At the r2SCAN meta-GGA level, Ag14Sb12O37 (R-3) shows an energy of formation of -1.1 eV per atom.

At the HSE06 hybrid DFT level, orthorhombic V₂SiO₄ (No. 51) shows a computed least direct gap of 2.67 eV.

At the r2SCAN meta-GGA level, the (331) surface of Ni2CuAl (Fm-3m) shows a surface energy of 2.2 J/m².

At the RPBE level, a (010) slab of orthorhombic AgAlS₂ (silver aluminium sulfide) (No. 33) shows an adsorption energy of H by RPBE of 1.01 eV.

At the HSE06 hybrid DFT level, cubic La₃Cu₃Sb₄ (No. 220) shows a computed band gap of 0.5 eV.

At the r2SCAN meta-GGA level, cubic CsMnN₂ (No. 227) (remark: the magnetic order is undecided) shows a net moment of 0.0 μB per atom.

According to r2SCAN meta-GGA, monoclinic EuB₂O₄ (europium(II) metaborate) (No. 15) has an energy of formation of -2.9 eV per atom.

At the r2SCAN meta-GGA level, Th2Ni17-type Y₂Co₁₇ shows a density of 8.22 g/cm³, an energy above competing phases of 2 meV/atom, a cohesive energy of 4.73 eV/atom and a states at Fermi level of 0.90 per eV per atom. In experiments on it, the density is 8.003 g/cm³ (Th2Ni17 type, X-ray density).

At the r²SCAN+rVV10 level, B24SbAs23 (P31m) shows an energy of formation of -0.1 eV per atom.

At the r2SCAN meta-GGA level, orthorhombic SrNpO₄ (No. 65) shows a net moment of 0.0 μB per atom.

According to r2SCAN meta-GGA, HfTi2SnC2Sb (P21/m) has a volume of 16 Å³ per atom.

According to r2SCAN meta-GGA, hexagonal LiMg₇B₁₆ (No. 191) has a mean linear thermal expansion at 300 K in the full quasi-harmonic approximation by r2SCAN of 9.6 10⁻⁶/K and a share of the positive part of the expansion at 300 K that modes with a negative Grüneisen parameter cancel, by r2SCAN of 0.00 %.

At the HSE06 hybrid DFT level, trigonal Ta₂V₄O₉ (No. 165) shows a computed least direct gap of 2.54 eV, a density of 7.07 g/cm³ and an energy above competing phases of -16 meV/atom.

According to r2SCAN meta-GGA, tetragonal Ta₈W₇Au₆ (No. 139) has a density of 18.34 g/cm³, an energy above competing phases of 21 meV/atom, a cohesive energy of 6.76 eV/atom and a states at Fermi level of 0.39 per eV per atom.

According to r2SCAN meta-GGA, trigonal CaGaAlGe (No. 164) has a volume of 22 Å³ per atom.

At the r2SCAN meta-GGA level, orthorhombic MgTa₂O₆ (magnesium tantalate) (No. 60) shows an energy of formation of -3.1 eV per atom.

According to HSE06 hybrid DFT, cubic CsBiO₃ (No. 227) has a computed least direct gap of 0.56 eV.

At the HSE06 hybrid DFT level, monoclinic Ag₃Al₅S₉ (No. 9) shows a computed band gap of 2.9 eV.

At the HSE06 hybrid DFT level, Cr8PaSn7GeAs7O48 (Cmm2) shows an energy of formation of -1.8 eV per atom.

According to r2SCAN meta-GGA, tetragonal Hf₅Ru₈In₅ (No. 87) has a shear modulus of 70 GPa and a Young's modulus of 181 GPa.

According to r²SCANh, rhombohedral TlGa₂₅SbAs₂₅ (No. 146) has a net moment of 0.0 μB per atom.

According to HSE06 hybrid DFT, HfZnAs2 (I-42d) has a computed least direct gap of 2.04 eV, a computed band gap with spin-orbit coupling of 1.52 eV, a density of 6.38 g/cm³ and an energy above competing phases of 278 meV/atom.

According to HSE06 hybrid DFT, monoclinic In₃GaO₆ (No. 8) has a computed least direct gap of 2.88 eV and a computed band gap with spin-orbit coupling of 2.84 eV.

According to r²SCAN+U, triclinic Na₂Ni₂Mo₃O₁₂ (No. 2) has a volume of 14 Å³ per atom.